the beryllium zinc telluride Be₃ZnTe₄ (P4̄3m) was studied in r²SCAN, where its mixing enthalpy with respect to F4̄3m ZnTe and F4̄3m BeTe equals 16.83 meV/atom.
the beryllium zinc telluride BeZnTe₂ (P4̄m2) was studied in HSE (remark: doubtful: it includes the strain energy of another functional's geometry), where its mixing enthalpy with respect to F4̄3m ZnTe and F4̄3m BeTe equals 24.65 meV/atom.